First-principles data

Compound	Space group	Case	Theory	Remark	Isotropic part of the ¹²¹Sb hyperfine tensor [MHz]	Anisotropic HFCC A_dip(¹²¹Sb) (with A∥ = A_iso + 2A_dip) [MHz]
alpha-Al₂O₃	R3̄c, rhombohedral	substitutional antimony on the aluminum site, charge +1, spin 1/2, about C3 symmetry, nucleus: Sb with 6 O at 2.03 to 2.11 Å, part of the defect and with the most spin	PBEsol on HSE06 geometries	this charge is never the stable one; the isotropic part lacks core polarization; in a test radical the isotropic part was over 25% off the all-electron value	15817	33.7
beta-Si3N4	P63/m	Sb on N's site, charge +1, spin 1/2, on the N site with 3 Si at a mean 1.74 Å, about Cs symmetry, nucleus: Sb with 3 Si at 2.41 to 2.61 Å and 2 N at 2.69 Å, part of the defect and with the most spin	DD-PBE0 on HSE06 geometries	this charge is never the stable one; the isotropic part lacks core polarization	-7.07	366